Within r2SCAN, BePO2F3 (Ima2) is found to have a volume of 13.9 Å³/atom. MnZnBaN2 (P4/nmm, No. 129) was studied in r2SCAN, where its energy of formation equals -0.50 eV/atom. WO3 (tungstia) (Ibam, No. 72) was studied in r2SCAN+rVV10, where its net moment equals 0.00 μB/atom. Cs3Si2O8H5 (Cm, No. 8) was studied in HSE06, where its theoretical band gap equals 5.60 eV. Zr2MnCl6 (P-3m1, No. 164) was studied in r2SCAN+U, where its volume equals 24.1 Å³/atom. Within r2SCAN, ReSrO2F2 (Pc, No. 7) is found to have a largest altermagnetic splitting of 0.07 eV, a mean altermagnetic splitting of 0.018 eV and a lead of the best altermagnetic order over the best other of 0.0 meV per magnetic atom. CuAgB2S4 (R3, No. 146) was studied in HSEsol, where its theoretical band gap equals 2.95 eV. TiVB4 (I-4m2) was studied in r2SCAN, where its bulk modulus equals 283 GPa. NiYGe (Pnma, No. 62) was studied in r2SCAN, where its bulk modulus equals 112 GPa. VTa2O3 (Imma, No. 74) was studied in PBE, where its energy of formation equals -1.97 eV/atom. Mg2CaSrSi2 (Pmc2_1, No. 26) was studied in r2SCAN, where its net moment equals 0.00 μB/atom. MnMgSr2O5 (Amm2, No. 38) was studied in r2SCAN+U, where its largest atomic moment equals 2.49 μB, its magnetisation equals 0.00 T and its lead of parallel spins over the best other order equals -2.7 meV per magnetic atom.